Computed values

Calculations on adsorbed SiH2 on bare Rh(111) (associative (non-dissociative) adsorption at 1.01 nm⁻²) with r2SCAN+rVV10 (remark: partly dissociated, with a bond stretched by over 18%; at best metastable, as a reacted form is lower in r2SCAN+rVV10) yield a length of the shortest adsorbate-to-surface Si-Rh bond of 2.28 angstrom, a length of the shortest adsorbate-to-surface H-Rh bond of 1.63 angstrom and a largest change in d(Si–H) from the free to the adsorbed molecule of 0.311 angstrom.